DFT results

r2SCAN gives stannite Cu2CoGeSe4 (remark: not the ground state) a near-Fermi-level density of states (DOS, window half-width ≈ 0.2 eV) of 0.093 states/eV per atom, a spin polarization P close to the Fermi level of -28.26 % and a maximum local spin moment of 2.334 μB.